DFT results

At the RPBE level, grain boundary diffusion of Zn along the Σ5 (310)[001] symmetric tilt grain boundary in fcc Rh (remark: the same calculation in r2SCAN missed its lab check; may depend on the cell's width) shows a migration energy of the Zn interstitial or interstitialcy along [1-30] of 0.69 eV.

According to RPBE, Zn diffusion along the Σ17 (410)[001] symmetric tilt grain boundary in fcc Cu (remark: the same calculation in r2SCAN missed its lab check; may depend on the cell's width) has a migration energy of the Zn interstitial or interstitialcy along [1-40] of 1.05 eV.